| Compound | System | Theory | Remark | Result |
|---|---|---|---|---|
| cubic aluminum phosphide | N substituting for P (NP), defect charge q = 0, n_def = 1 × 10^20 cm^-3, T = 300 K, RTA solution | r²SCAN + T-matrix and Boltzmann transport | this method missed its lab check | phonon frequency (below which 50% of the heat is carried) 2.5 THz; phonon mean free path (below which 50% of the heat is carried) 370 nm |
| LaScO3 in its perovskite form | film with 0% equibiaxial strain in the (110) plane, P-1 symmetry, axes apc ≤ bpc, monodomain, cell fully clamped, 0 K | DFT-PBEsol | not checked against measurements | permittivity between fields of ±1 MV/cm (normal to the film) 32.4; polarization induced by 1 MV/cm (normal to the film) 2.78 μC/cm²; energy density stored at 1 MV/cm (normal to the film) 1.40 J/cm³ |
| gaseous Nb(OEt) | name: ethoxoniobium | B2GP-PLYP-D3(BJ)//ωB97X-D3(BJ) | the triplet is spin-contaminated, so the true gap may differ much | electronic energy of the triplet relative to the quintet 0.21 eV |
| hexagonal gallium nitride | H interstitial (H_i), q = -1, without phonon-carrier scattering, orientational average | PBEsol (partly with r²SCAN force constants) + T-matrix and Boltzmann transport | the same calculation in r2SCAN missed its lab check on dopants that give free carriers; the defect's scattering is probably a little low | threshold defect concentration (lowering the lattice thermal conductivity at 300 K by 10%) 1.8e+19 cm⁻³; threshold defect concentration (lowering the lattice thermal conductivity at 300 K by 50%) 2.5e+20 cm⁻³ |